{"formula": "barium ruthenium oxide Ba3Ru2O7", "sg": "I4/mmm", "xc": "r2SCAN meta-GGA", "density of states within about 0.4 eV of the Fermi energy [states/eV per atom]": 0.259, "spin polarisation of the electronic states near the Fermi level [%]": -60.86, "maximum local spin moment [μ_B]": 1.555}
{"formula": "niobium tungsten molybdenum selenide NbW2MoSe8", "sg": "Pmm2", "case": "+1.5% (010) biaxial strain", "xc": "r²SCAN+D3(BJ)", "remark": "doubtful: the average over energy may be far from the value at the Fermi level itself, and can even change the other way", "density of states within about 0.4 eV of the Fermi energy [states/eV per atom]": 0.234}
{"formula": "thorium titanium boride ThTiB4", "sg": "Cmmm", "xc": "GGA-PBEsol", "density of states within about 0.4 eV of the Fermi energy [states/eV per atom]": 0.332, "polycrystalline shear modulus in the Voigt-Reuss-Hill approximation [GPa]": 186.5, "modulus of elasticity (Hill average) [GPa]": 432.2, "Poisson's ratio (Voigt–Reuss–Hill average)": 0.159, "polycrystalline longitudinal sound velocity [km/s]": 7.575, "shear sound speed (polycrystalline) [km/s]": 4.825}
{"formula": "Hg4TeO7", "sg": "F-43m", "xc": "PBE+rVV10L", "density of states within about 0.4 eV of the Fermi energy [states/eV per atom]": 0.275}
{"formula": "vanadium niobium oxide VNbO4", "sg": "Pmma", "case": "under uniaxial strain of -1.5% in the [010] direction", "xc": "DFT-LDA", "density of states within about 0.4 eV of the Fermi energy [states/eV per atom]": 0.451, "spin polarisation of the electronic states near the Fermi level [%]": 41.88, "maximum local spin moment [μ_B]": 1.404}
{"formula": "FeGeSi", "sg": "Ima2", "case": "spins alternating (110) planes", "xc": "GGA-PBEsol", "remark": "doubtful", "density of states within about 0.4 eV of the Fermi energy [states/eV per atom]": 0.808}
{"formula": "ReMoS3Se", "sg": "Pmm2", "xc": "SCAN", "density of states within about 0.4 eV of the Fermi energy [states/eV per atom]": 0.418}
{"formula": "Ru2Ir5Co5 intermetallic", "sg": "P3m1", "xc": "GGA-PBEsol", "density of states within about 0.4 eV of the Fermi energy [states/eV per atom]": 1.179, "spin polarisation of the electronic states near the Fermi level [%]": -1.60, "maximum local spin moment [μ_B]": 1.604}
{"formula": "zirconium vanadium selenide ZrVSe4", "sg": "Pc", "case": "-2.4% (001) biaxial strain", "xc": "DFT-LDA", "density of states within about 0.4 eV of the Fermi energy [states/eV per atom]": 0.383, "spin polarisation of the electronic states near the Fermi level [%]": 65.90, "maximum local spin moment [μ_B]": 1.473}
{"formula": "ruthenium molybdenum silicide RuMo3Si8", "sg": "Cmmm", "case": "under uniaxial strain of +2% in the [010] direction", "xc": "r2SCAN meta-GGA", "density of states within about 0.4 eV of the Fermi energy [states/eV per atom]": 0.324}
{"formula": "Cu6SeS5", "sg": "Cm", "xc": "rSCAN", "density of states within about 0.4 eV of the Fermi energy [states/eV per atom]": 0.338}
{"formula": "Cr2WMoN4", "sg": "P3m1", "case": "+0.8% biaxial strain in the (0001) plane", "xc": "GGA-PBE", "density of states within about 0.4 eV of the Fermi energy [states/eV per atom]": 0.612, "strain energy Es [meV/atom]": 2.240, "average in-plane stress (tensile positive) [GPa]": 5.432}